Crystal & Symmetry & System & Functional & Remark & Result \\
\hline
PdTeI & P42/mmc & r2SCAN-relaxed structure & r²SCAN & without dispersion, so weakly bound layers or chains may lie too far apart & product ρλ of resistivity and mean free path (constant mean free path, along a) 198 ×10⁻¹⁶ Ω m²; product ρλ of resistivity and mean free path (constant mean free path, along c) 10.2 ×10⁻¹⁶ Ω m²; product ρλ of resistivity and mean free path (constant mean free path, from the conductivity's mean over directions) 27.6 ×10⁻¹⁶ Ω m² \\
adsorbate-free CoSi2(111) cut to expose an intact Si-Co-Si sandwich layer & - & N atom (in C8H24N4Ta; bonded to 2 C and Ta, and to Si of the surface) of reacted Ta(NMe2)5 (split into C8H24N4Ta (on Co and Si) and C2H6N (on Si)), adsorbed at an areal density of 0.91/nm² & PBEsol ΔSCF on r2SCAN+rVV10 geometries & not checked against measurements; other products may be lower & core-level N 1s binding-energy shift (relative to N bonded to 2 C and Ta in gaseous Ta(NMe2)5, the mean over its unlike such atoms, after adding the adsorbate-free surface's work function) 1.10 eV \\
h-BN monolayer, free-standing, with a 21.8° tilt grain boundary of 5- and 7-membered rings with like-atom B-B bonds, and one Sr atom & - & - & rev-vdW-DF2 on r2SCAN+rVV10 geometries & the same calculation in r2SCAN+rVV10 missed its lab check & binding energy (at its deepest site, against the free atom, positive if bound) 0.45 eV; energy relative to the free atom (at the transition state for passing through) 6.13 eV; energy relative to an adatom on the pristine sheet (at its deepest site) -0.22 eV; energy relative to an adatom on the pristine sheet (at the transition state for passing through) 6.35 eV \\
fluorinated monoclinic HfO2(-111), with 18.3 F per nm² & - & ligand transfer F* + AlCl(CH3)2 → Cl* + AlF(CH3)2, which hands Cl to a top Hf atom (originally bonded to 5 F and 3 O; already with 1 Cl in place of as many F), 1.31 nm² cell & HSE06-D3(BJ)//r2SCAN+rVV10 & not checked against measurements; the ligand ends on another atom; the starting surface has a lower form; the surface is metastable, as it has a lower form & reaction energy (from the separated reactants to the separated products) -0.01 eV; desorption energy of the gaseous product 0.90 eV \\
the aqueous cleavage of the Sn-O bond of Sn(OH)3-OSn(OH)3 (a cluster model of SnO2) by water & - & 3 further explicit waters, in pure water, hydrolysis & ωB97M-V/SMD//B3LYP-D4 & this method missed its lab check; includes the metal's uptake of water; the metal may hold too few waters; forms with a further bridge, which can be much lower, were left out & Gibbs energy of the reactant complex relative to the separated reactants (25 °C) -77.9 kJ/mol; Gibbs energy of the transition state relative to the separated reactants (Sn-O breaks, 25 °C) -32.7 kJ/mol; Gibbs energy of the product complex relative to the separated reactants (25 °C) -36.4 kJ/mol \\
amorphous Ta2O5 surface with an OH density of 4.7 nm⁻² & - & reaction O-H* + HfCp(OMe)3 → O-Hf(C5H5)(OMe)2* + MeOH (HfCp(OMe)3 = (cyclopentadienyl)trimethoxohafnium), 1.27 nm² periodic slab, gas held at 10 Pa & transition-state theory on ωB97M-V//r2SCAN+rVV10 & r2SCAN+rVV10 missed its lab check on sticking probabilities; includes a rearrangement of the surface; one patch of a glass that a learned potential made; the slab has a lower form; with estimated vibrations & Arrhenius activation energy of the reaction from the adsorbed state (250 °C) 0.70 eV; log10 of the rate constant of the reaction from the adsorbed state in s⁻¹ (250 °C) 7.4 \\
methylated a-SiO2 (SiOCH model) with 2.8 Si-CH3 and 1.4 OH per nm² & - & reaction [CHO2]* + Ru(tmm)(CO)3 → [CHO2]Ru(tmm)(CO)2* + CO (Ru(tmm)(CO)3 = tricarbonyl(trimethylenemethane)ruthenium) at a full inhibitor layer of HCOOH (bound by HCOOH + OH* → CHO2* + H2O; 1.4 per nm²), 1.45 nm² periodic slab, gas held at 10 Pa & transition-state theory on HSE06-D3(BJ)//r2SCAN+rVV10 & not checked against measurements; an unconfirmed saddle; one patch of a glass that a learned potential made; the slab may have a lower form; with estimated vibrations & log10 of the net rate per site in s⁻¹, ignoring competing reactions (150 °C) -18.3; log10 of the net rate per site in s⁻¹, ignoring competing reactions (250 °C) -14.9; log10 of the net rate per site in s⁻¹, ignoring competing reactions (350 °C) -12.6 \\
acid dissociation C3H3O4⁻ ⇌ C3H2O4²⁻ + H⁺ in aqueous solution & - & ligand, in any protonation state: malonate & ωB97M-V/SMD//B3LYP-D4 with no outer waters and a literature proton hydration energy & this method missed its lab check; the method's mean absolute error on like measurements is 3.0 log units & pKa at 25 °C 10.9; standard Gibbs energy of reaction at 25 °C 62.4 kJ/mol \\
fluorinated β-Ga2O3(010), with 11.6 F per nm² & - & ligand transfer F* + SiHCl(CH3)2 → Cl* + SiHF(CH3)2, which hands Cl to a top Ga atom (originally bonded to 3 F and 2 O), 1.37 nm² cell & ωB97M-V//r2SCAN+rVV10 & r2SCAN+rVV10 missed its lab check on barriers; includes a rearrangement after desorption; the surface is metastable, as it has a lower form & overall barrier (largest rise from any state to a later one, desorption included) 0.53 eV \\
pristine α-Al2O3(0001) & - & etch step *AlCl + HCl(g) → *AlCl-Cl + H (on 1 O) (HCl splitting its H-Cl bond; once the site has reacted with 1 HCl), 1.37 nm² surface cell & r2SCAN+rVV10 & - & zero-point correction to the activation barrier (from the adsorbed state) -0.01 eV; zero-point correction to the transition-state energy (relative to the separated reactants) 0.03 eV; zero-point correction to the adsorption energy before reaction 0.04 eV; zero-point correction to the reaction energy (from the separated reactants to the product) 0.11 eV \\
bare Mo(110) & - & MoOF4 adsorbed on a full inhibitor layer of aniline (bound by aniline → C6H6N* + ½ H2; 2.6 per nm²), 1.54 nm² cell & transition-state theory on rev-vdW-DF2//r2SCAN+rVV10 & not checked against measurements; each molecule is taken to wait as the bound ion; its electronic state is in doubt; the adsorbed precursor is ionized, so this holds only at about one per cell; with estimated vibrations & Arrhenius activation energy of molecular desorption (400 °C) 1.31 eV; log10 of the rate constant of molecular desorption in s⁻¹ (250 °C) 3.3; log10 of the rate constant of molecular desorption in s⁻¹ (400 °C) 6.1; log10 of the rate constant of molecular desorption in s⁻¹ (550 °C) 7.9 \\
Hf(OMe)4 adsorbed on Si(100)-(2×1), with one Cl on each dimer atom & - & molecular adsorption, coverage 0.85 nm⁻² & RPBE-D3//r2SCAN+rVV10 & not checked against measurements; counts from the monomer, though the vapour can be largely dimers; at best metastable, as a reacted form is lower in r2SCAN+rVV10 & adsorption energy (negative if bound) -0.44 eV \\